compound & symmetry & system & functional & result \\
\hline
ZrWSeTe$_{3}$ & P3m1, no. 156 & niobium substituting for zirconium ($\mathrm{Nb_{Zr}}$), 1 in 4 & rev-vdW-DF2 & density of states N(E) averaged over approximately E$_{F}$ ± 0.4 eV 0.499 states/eV per atom \\
IrCo$_{3}$ & Pm$\bar{3}$m, no. 221 & - & r2SCAN & density of states N(E) averaged over approximately E$_{F}$ ± 0.4 eV 0.945 states/eV per atom; DOS spin polarization near E$_{F}$ -52.37 %; maximum site-projected spin moment 1.980 μB \\
V$_{5}$B$_{2}$Si & I4/mcm, no. 140 & niobium substituting for vanadium ($\mathrm{Nb_{V}}$) (14-fold site), 5% Nb & PBEsol & density of states N(E) averaged over approximately E$_{F}$ ± 0.4 eV 0.481 states/eV per atom \\
tetragonal WSi$_{2}$ & I4/mmm, no. 139 & neutral oxygen interstitial defect ($\mathrm{O_{i}}$), 27-atom cell & PBEsol & density of states N(E) averaged over approximately E$_{F}$ ± 0.4 eV 0.196 states/eV per atom \\
B6N3AsP2 & Cm & Ge substituting for P (site 2 of 2), 1 in 4 & PBEsol & density of states N(E) averaged over approximately E$_{F}$ ± 0.4 eV 0.048 states/eV per atom \\
InGaTe2 & R-3m & neutral Ga vacancy, 28-atom cell & PBEsol & density of states N(E) averaged over approximately E$_{F}$ ± 0.4 eV 0.375 states/eV per atom \\
Ti$_{3}$TaSi$_{4}$ & Pmmm, no. 47 & neutral titanium antisite on the silicon site ($\mathrm{Ti_{Si}}$) (site 1 of 2), 32-atom cell & PBE & density of states N(E) averaged over approximately E$_{F}$ ± 0.4 eV 0.643 states/eV per atom \\
ordered Zr$_{0.5}$Ti$_{0.5}$Si$_{2}$ & Amm2, no. 38 & - & r2SCAN & density of states N(E) averaged over approximately E$_{F}$ ± 0.4 eV 0.252 states/eV per atom \\
TiSe & Pnma, no. 62 & tin substituting for titanium ($\mathrm{Sn_{Ti}}$), 25% Sn & optB86b-vdW & density of states N(E) averaged over approximately E$_{F}$ ± 0.4 eV 0.719 states/eV per atom \\
Ge$_{5}$C$_{3}$ & Pmm2, no. 25 & - & r2SCAN & density of states N(E) averaged over approximately E$_{F}$ ± 0.4 eV 0.099 states/eV per atom \\
HfTaNbC3 & Imm2 & neutral C vacancy (site 2 of 3), 30-atom cell & LDA & density of states N(E) averaged over approximately E$_{F}$ ± 0.4 eV 0.289 states/eV per atom \\
ordered Zr$_{0.5}$Ti$_{0.5}$SeTe & Pm, no. 6 & arsenic substituting for selenium ($\mathrm{As_{Se}}$) (next to 2 Ti and 1 Zr), 1 in 8 & optB88-vdW & density of states N(E) averaged over approximately E$_{F}$ ± 0.4 eV 0.331 states/eV per atom \\
Nb$_{3}$Ta$_{2}$TiN$_{6}$ & P3m1, no. 156 & chlorine substituting for nitrogen ($\mathrm{Cl_{N}}$) (site 5 of 6), 4.17% Cl & vdW-DF-cx & density of states N(E) averaged over approximately E$_{F}$ ± 0.4 eV 0.237 states/eV per atom \\
Al$_{2}$La$_{2}$I & P6$_{3}$/mmc, no. 194 & neutral vacant lanthanum site ($\mathrm{Va_{La}}$), 30-atom cell & r²SCAN+D3(BJ) & density of states N(E) averaged over approximately E$_{F}$ ± 0.4 eV 0.457 states/eV per atom \\
Ir$_{2}$MoZrSi$_{2}$ & Pmn2$_{1}$, no. 31 & nickel substituting for iridium ($\mathrm{Ni_{Ir}}$) (site 1 of 2), 1 in 8 & PBEsol & density of states N(E) averaged over approximately E$_{F}$ ± 0.4 eV 0.528 states/eV per atom \\
HfN & Immm, no. 71 & - & PBE & density of states N(E) averaged over approximately E$_{F}$ ± 0.4 eV 0.295 states/eV per atom \\